DFT results

Measurements on Ag3PO4 (P-43n) find a refractive index of 1.975 (cubic H2_1, at 589 nm).
Q: What does r2SCAN shifted to the HSE06 gap give for body-centered cubic Ag3PO4?
A: The static index of refraction (electronic only) is 1.95, the high-frequency dielectric constant is 3.80, the refractive index at 589 nm is 2.01, the direct absorption edge (α = 1 μm⁻¹) is 3.00 eV, the calculated onset energy in excess of the band gap E_g is 1.23 eV and the direct absorption edge (α = 10 μm⁻¹) is 5.00 eV.

Task: estimate the r2SCAN+rVV10 shifted to the HSE06 gap result for HgV2O2F8 (P-1).
Answer: static index of refraction (electronic only) 1.79, high-frequency dielectric constant 3.20, refractive index at 589 nm 1.82, static electronic birefringence 0.191, Δn at 589 nm 0.202 and Abbe number V_d 33

Q: What does r2SCAN+U+rVV10 shifted to the HSE06 gap give for trigonal Fe2HgBr6Cl2 (P-3)?
A: The static index of refraction (electronic only) is 2.02, the high-frequency dielectric constant is 4.09, the refractive index at 589 nm is 2.19, the static electronic birefringence is 0.008, the Δn at 589 nm is 0.012 and the direct absorption edge (α = 1 μm⁻¹) is 2.75 eV.

Experimentally, SiO2 (amorphous) has an electronic permittivity of 2.13. Experimentally, SiO2 (quartz, P3121) has a size of the birefringence of 0.009 (approximate value). Experimentally, SiO2 (α-cristobalite) has a refractive index of 1.484 (single value).
Task: estimate the r2SCAN shifted to the HSE06 gap result for keatite (SiO2).
Answer: static index of refraction (electronic only) 1.49, high-frequency dielectric constant 2.22, refractive index at 589 nm 1.50, static electronic birefringence 0.001, Δn at 589 nm 0.001 and Abbe number V_d 91

Q: What does r2SCAN shifted to the HSE06 gap give for trigonal Ga6Ba5H2 (P-3c1)?
A: The static index of refraction (electronic only) is 3.79, the high-frequency dielectric constant is 14.4, the refractive index at 589 nm is 4.19, the static electronic birefringence is 0.073, the Δn at 589 nm is 0.003 and the direct absorption edge (α = 1 μm⁻¹) is 1.21 eV.

Task: estimate the r2SCAN+rVV10 shifted to the HSE06 gap result for RaAc2MnS5 (I4/mcm).
Answer: static index of refraction (electronic only) 2.40, high-frequency dielectric constant 5.74, refractive index at 589 nm 2.53, static electronic birefringence 0.020, Δn at 589 nm 0.034 and Abbe number V_d 13

Q: What does r2SCAN+rVV10 shifted to the HSE06 gap give for cubic FrCl (Fm-3m)?
A: The static index of refraction (electronic only) is 1.61, the high-frequency dielectric constant is 2.61, the refractive index at 589 nm is 1.63, the Abbe number V_d is 47, the direct absorption edge (α = 1 μm⁻¹) is 5.77 eV and the calculated onset energy in excess of the band gap E_g is 0.25 eV.

Q: What does r2SCAN+rVV10 shifted to the HSE06 gap give for RaMg2Se3 (Immm)?
A: The static index of refraction (electronic only) is 2.30, the high-frequency dielectric constant is 5.31, the refractive index at 589 nm is 2.42, the static electronic birefringence is 0.057, the Δn at 589 nm is 0.077 and the Abbe number V_d is 14.

Task: estimate the r2SCAN+rVV10 shifted to the HSE06 gap result for monoclinic NpCe2K2S6 (C2/m).
Answer: static index of refraction (electronic only) 2.11, high-frequency dielectric constant 4.47, refractive index at 589 nm 2.39, static electronic birefringence 0.283, Δn at 589 nm 0.605 and direct absorption edge (α = 1 μm⁻¹) 2.36 eV

Task: estimate the r2SCAN shifted to the HSE06 gap result for tetragonal Tb4PmN5 (I4/m).
Answer: static index of refraction (electronic only) 3.27, high-frequency dielectric constant 10.7, refractive index at 589 nm 2.84, static electronic birefringence 0.007, Δn at 589 nm 0.011 and direct absorption edge (α = 1 μm⁻¹) 1.04 eV

Q: What does r2SCAN+rVV10 shifted to the HSE06 gap give for triclinic C6H6ClO2PSn (P-1)?
A: The static index of refraction (electronic only) is 1.86, the high-frequency dielectric constant is 3.45, the refractive index at 589 nm is 1.91, the static electronic birefringence is 0.193, the Δn at 589 nm is 0.215 and the Abbe number V_d is 24.

Q: What does r2SCAN shifted to the HSE06 gap give for alpha-Zn2P2O7?
A: The static index of refraction (electronic only) is 1.68, the high-frequency dielectric constant is 2.81, the refractive index at 589 nm is 1.69, the static electronic birefringence is 0.035, the Δn at 589 nm is 0.036 and the Abbe number V_d is 76.

Q: What does r2SCAN+rVV10 shifted to the HSE06 gap give for monoclinic Sb2OSe2 (C2/m)?
A: The static index of refraction (electronic only) is 3.26, the high-frequency dielectric constant is 10.6, the refractive index at 589 nm is 3.88, the static electronic birefringence is 0.351, the Δn at 589 nm is 0.573 and the direct absorption edge (α = 1 μm⁻¹) is 1.54 eV.

Q: What does r2SCAN+U shifted to the HSE06 gap give for trigonal Cr4Ga2O9 (P-3c1)?
A: The static index of refraction (electronic only) is 2.13, the high-frequency dielectric constant is 4.52, the refractive index at 589 nm is 2.18, the static electronic birefringence is 0.001, the Δn at 589 nm is 0.003 and the Abbe number V_d is 31.

Q: What does r2SCAN shifted to the HSE06 gap give for trigonal Re2CuKO8 (P-3)?
A: The static index of refraction (electronic only) is 2.16, the high-frequency dielectric constant is 4.67, the refractive index at 589 nm is 2.43, the static electronic birefringence is 0.148, the Δn at 589 nm is 0.280 and the direct absorption edge (α = 1 μm⁻¹) is 2.55 eV.

Task: estimate the r2SCAN shifted to the HSE06 gap result for Li5AlS4 (Pmmn).
Answer: static index of refraction (electronic only) 1.95, high-frequency dielectric constant 3.79, refractive index at 589 nm 2.00, static electronic birefringence 0.033, Δn at 589 nm 0.038 and Abbe number V_d 27